Calculated properties

We ran DFT (LDA) on L12 Ir3Ta in Pm-3m, #221 and found that its electronic density of states near the Fermi level (within about 0.2 eV) is 0.388 states/eV per atom and its mean magnitude of the group velocity on the Fermi surface is 5.970 10⁵ m/s.
We ran DFT (r2SCAN) on the (001) surface of Ag2In in Cmcm (12.0 Å film) and found that its electronic density of states near the Fermi level (within about 0.2 eV) is 0.275 states/eV per atom.
When the (101) surface of Ba3Ti2O6 in I4/mmm (3.9 Å film) is calculated with hybrid DFT (HSE06), the electronic density of states near the Fermi level (within about 0.2 eV) is 0.583 states/eV per atom.
When Cu2Co (111) in Fm-3m, #225 (15.6 Å thin film) is calculated with DFT-PBEsol, the electronic density of states near the Fermi level (within about 0.2 eV) is 1.659 states/eV per atom, the spin polarization near the Fermi level is -79.03 % and the largest atomic spin magnetic moment is 1.574 μ_B.
We ran DFT (r2SCAN) on Zn3NiZr4 (110) in P4/mmm, #123 (11.5 Å thin film) and found that its electronic density of states near the Fermi level (within about 0.2 eV) is 0.963 states/eV per atom.
When Ga6Hf10C (11-20) in P-31m, #162 (7.9 Å thin film) is calculated with DFT-PBEsol, the electronic density of states near the Fermi level (within about 0.2 eV) is 0.908 states/eV per atom.
We ran HISS on Sn4AgCo2 (10-11) in R-3m, #166 (3.6 Å thin film) (remark: doubtful) and found that its electronic density of states near the Fermi level (within about 0.2 eV) is 0.413 states/eV per atom.
We ran DFT (LDA) on Zn2CuY3 in P4/mmm, #123 and found that its electronic density of states near the Fermi level (within about 0.2 eV) is 1.032 states/eV per atom.
When Pt7Mg3 (100) in C2/m, #12 (20.8 Å thin film) is calculated with hybrid DFT (HSE06), the electronic density of states near the Fermi level (within about 0.2 eV) is 0.480 states/eV per atom.
We ran HSEsol on SnRhSr in P4/nmm, #129 and found that its electronic density of states near the Fermi level (within about 0.2 eV) is 0.503 states/eV per atom.
We ran DFT (r2SCAN) on SnZnRh (110) in F-43m, #216 (8.6 Å thin film) and found that its electronic density of states near the Fermi level (within about 0.2 eV) is 0.480 states/eV per atom.
When Mo5Nb (010) in C2/m, #12 (4.5 Å thin film) is calculated with BEEF-vdW, the electronic density of states near the Fermi level (within about 0.2 eV) is 1.228 states/eV per atom.
We ran AM05 on La2Sr (110) in I4/mmm, #139 (13.2 Å thin film) (remark: doubtful) and found that its electronic density of states near the Fermi level (within about 0.2 eV) is 1.494 states/eV per atom.
When a (100) film of CrRh8 (about 8 Å thick ({110} on the underlying cubic axes), with Co for the outermost Rh) is calculated with DFT (r2SCAN), the electronic density of states near the Fermi level (within about 0.2 eV) is 1.134 states/eV per atom, the spin polarization near the Fermi level is 2.87 % and the largest atomic spin magnetic moment is 2.438 μ_B.
When a (001) film of TiMoAl4 (about 12 Å thick ({001} on the underlying tetragonal axes)) is calculated with DFT (LDA), the electronic density of states near the Fermi level (within about 0.2 eV) is 0.627 states/eV per atom and the largest atomic spin magnetic moment is 0.000 μ_B.
When a (111)-oriented film of Zn2Ni6N (~12 Å thick, indexed on the ordered crystal's axes) is calculated with N12, the electronic density of states near the Fermi level (within about 0.2 eV) is 0.505 states/eV per atom.
When Sn3IrCa in I4mm, #107 is calculated with r2SCAN+SOC, the electronic density of states near the Fermi level (within about 0.2 eV) is 0.374 states/eV per atom.
When a (10-10)-oriented film of ordered TaW4.5Mo0.5 (around 8 Å thick, {211} surface in the parent cubic setting) is calculated with HSE12s, the electronic density of states near the Fermi level (within about 0.2 eV) is 0.539 states/eV per atom.
We ran DFT-PBEsol on NiAs-type NbS (11-20) in P63/mmc, #194 (9.8 Å thin film) and found that its electronic density of states near the Fermi level (within about 0.2 eV) is 0.752 states/eV per atom.
When InScLa (100) in P4/nmm, #129 (9.4 Å thin film) is calculated with DFT (r2SCAN) (remark: doubtful: the cells may differ in a second way, such as a distortion that only some of them made, so their differences needn't come from the stated change), the electronic density of states near the Fermi level (within about 0.2 eV) is 1.356 states/eV per atom.
We ran HISS on Rh3Y2Mg (10-10) in P-3m1, #164 (4.0 Å thin film) (remark: doubtful) and found that its electronic density of states near the Fermi level (within about 0.2 eV) is 0.338 states/eV per atom.
We ran vdW-DF2 on a (110)-oriented film of Al2CuAg3 (~9 Å thick, indexed on the ordered crystal's axes, outermost Ag replaced by Ir) (remark: doubtful) and found that its electronic density of states near the Fermi level (within about 0.2 eV) is 0.497 states/eV per atom.
We ran v2-sregTM on the (001) surface of ZrCd in P4/nmm (8.9 Å film) and found that its electronic density of states near the Fermi level (within about 0.2 eV) is 1.482 states/eV per atom.
When TaZrC2 (010) in Pmmn, #59 (4.6 Å thin film) is calculated with r2SCAN+rVV10, the electronic density of states near the Fermi level (within about 0.2 eV) is 0.382 states/eV per atom.
We ran DFT (r2SCAN) on a (11-20)-oriented film of PdRh (thickness of about 10 Å, with substitution of the outermost Pd by Au) and found that its electronic density of states near the Fermi level (within about 0.2 eV) is 1.528 states/eV per atom.
When Ga3La3Ge (010) in Imm2, #44 (6.6 Å thin film) is calculated with DFT (r2SCAN), the electronic density of states near the Fermi level (within about 0.2 eV) is 0.912 states/eV per atom.
When Ga3PdSc4 (110) in P4/mmm, #123 (11.7 Å thin film) is calculated with r2SCAN+SOC, the electronic density of states near the Fermi level (within about 0.2 eV) is 0.622 states/eV per atom.
We ran DFT-PBEsol on the (11-20) surface of La2CoRhO6 in R-3 (5.6 Å film) and found that its electronic density of states near the Fermi level (within about 0.2 eV) is 0.550 states/eV per atom, its spin polarization near the Fermi level is -45.33 % and its largest atomic spin magnetic moment is 1.511 μ_B.
When AuY2Mg (110) in P4/mmm, #123 (7.8 Å thin film) is calculated with AM05, the electronic density of states near the Fermi level (within about 0.2 eV) is 1.082 states/eV per atom.
When TiS (11-20) in P63/mmc, #194 (11.2 Å thin film) is calculated with DFT (r2SCAN), the electronic density of states near the Fermi level (within about 0.2 eV) is 0.740 states/eV per atom.
When ordered Zr0.5Ti0.5Si2 (100) in Pmma, #51 (10.8 Å thin film) is calculated with DFT-PBEsol, the electronic density of states near the Fermi level (within about 0.2 eV) is 0.357 states/eV per atom.
When Mo2WNb in Immm, #71 is calculated with vdW-DF3-opt2, the electronic density of states near the Fermi level (within about 0.2 eV) is 0.465 states/eV per atom and the mean magnitude of the group velocity on the Fermi surface is 7.529 10⁵ m/s.